First-principles data

According to SCAN, niobium molybdenum chromium nitride (NbMo2CrN4) (space group P2/m, monoclinic) has a net moment of 0.00 μB/atom.
At the DFT (PBEsol) level, RuCo intermetallic (space group C2/m, monoclinic) shows a net moment of 0.48 μB/atom.
According to DFT (PBE), NaMnBi intermetallic (space group P4/nmm, tetragonal) has a net moment of 0.00 μB/atom.
At the DFT-LDA level, lanthanum iron silicide (LaFe3Si2) (space group P6/mmm, hexagonal) (FM spin arrangement) shows a net moment of 0.52 μB/atom.
At the DFT (PBE) level, manganese iron telluride (MnFeTe2) (space group P-3m1, trigonal) ((0001)-plane biaxial strain: +0.5%) shows a net moment of 1.18 μB/atom.
According to r2SCAN meta-GGA, Fe2PtPd intermetallic (space group P4/mmm, tetragonal) ((100)-plane biaxial strain: -3%) has a net moment of 1.74 μB/atom.
According to WC, L12 Fe3Ga (+3% uniaxial deformation along [001]) has a net moment of 1.71 μB/atom.
According to r2SCAN meta-GGA, WCo intermetallic (space group R-3m, rhombohedral) has a net moment of 0.73 μB/atom.
According to DFT (PBEsol), iron nickel silicide (Fe3NiSi) (space group P213, cubic) ((001)-plane biaxial strain: +2.4%) has a net moment of 1.34 μB/atom.
At the PW91 level, Mn2ZnCuIn8 intermetallic (space group P422, tetragonal) shows a net moment of 0.01 μB/atom.
At the DFT-LDA level, BaSrMgReO6 (space group F-43m) shows a net moment of 0.00 μB/atom.
According to DFT (PBEsol), Mn2FePtNi4 intermetallic (space group Pmm2, orthorhombic) has a net moment of 1.25 μB/atom.
At the DFT (PBEsol) level, Co3Ag intermetallic (space group Pmmm, orthorhombic) shows a net moment of 1.24 μB/atom.
According to r2SCAN meta-GGA, AgNi2O4Sb (space group P4/nmm, tetragonal) has a net moment of 0.38 μB/atom.
At the DFT-LDA level, cesium silver titanium fluoride (Cs2AgTiF6) (space group Fm-3m, cubic) (under 3 GPa) shows a net moment of 0.10 μB/atom.
At the DFT (PBE) level, Mn2Ir3Au3 intermetallic (space group P-4m2, tetragonal) shows a net moment of 0.95 μB/atom.
According to DFT (PBE), Hf6Ni7Ga8Al8 (space group Fm-3m) has a net moment of 0.00 μB/atom.
At the DFT (PBEsol) level, Co3Pd (space group Imm2) shows a net moment of 1.37 μB/atom.
As measured, unstrained Co (hexagonal, P63/mmc) has a saturation moment per atom of 1.71 μB (low temperature). According to DFT (PBEsol), alpha-Co (space group P63/mmc, hexagonal) ((0001)-plane biaxial strain: +0.8%) has a net moment of 1.59 μB/atom.
According to DFT (PBEsol), CuFe2Co2Ni7 intermetallic (space group P-4m2, tetragonal) has a net moment of 1.03 μB/atom.
According to DFT (PBE), FeCo2Pd intermetallic (space group P4mm, tetragonal) has a net moment of 1.63 μB/atom.
When MnNi3 (Cu3Au type (L1_2), Pm-3m) is measured, the saturation moment per atom is 1.02 μB. According to DFT (PBE), MnNi3 intermetallic (space group Pmmm, orthorhombic) has a net moment of 1.26 μB/atom.
According to DFT (PBE), manganese titanium carbide (MnTi2C2) (space group P4/mbm, tetragonal) has a net moment of 0.00 μB/atom.
Experiment gives unstrained CdCr2S4 (spinel, Fd-3m) a saturation moment per atom of 0.843 μB. At the DFT (PBEsol) level, spinel CdCr2S4 ((001)-plane biaxial strain: -1%) shows a net moment of 0.86 μB/atom.